compound; space group; case; functional; result
Sc3CuO; Cmcm; -; r2SCAN; near-Fermi-level density of states (DOS, window half-width ≈ 0.2 eV) 0.835 states/eV per atom
rhombohedral ordered In0.375Ga0.625As; R3m, No. 160; R3m order with 25% unlike pairs; PBEsol; formation enthalpy -0.24 eV/atom
tetragonal Cu2MnGeS4; I-42m, No. 121; -1% biaxial strain in the (001) plane; SevenNet-0 (machine-learned potential); "elastic strain energy 0.724 meV per atom; ⟨σ∥⟩ (tension positive) -0.597 GPa"
monoclinic ordered Cs0.5K0.5AuCl4; C2, No. 5; +1.5% shear strain between [010] and [001]; r2SCAN; "elastic strain energy 0.196 meV per atom; tangential stress 0.127 GPa"